## LaIrSn3, film, in (100) orientation,, about 10 Å thick (on the ordered crystal's own axes), with Ge for the outermost Sn
BLYP results
WF: 3.45 eV

## ZrVS4 (space group Pc), (0 1 0)-oriented surface, 6.0 Å film
r2SCAN+SOC results
specific surface energy: 0.28 J/m²